crystal; symmetry; system; method; result
TiGeSi(110) surface; F222; 4.3 Å thick film; PBEsol; density of states within about 0.2 eV of the Fermi level 0.527 states/eV per atom
NaYS2; R-3m; Mg_Na, 1 of 7 replaced; r²SCAN; "lattice constant a 3.943 Å; lattice constant c 19.45 Å; mean distance from the doped site to its 6 nearest neighbours 2.732 Å; change in volume per atom -3.226 %"
orthorhombic NiSi(001) surface; Pnma; 13.8 Å thick film; PBE; density of states within about 0.2 eV of the Fermi level 0.405 states/eV per atom
SnGeSi2O8; Pm; -; RPBE; theoretical band gap 2.40 eV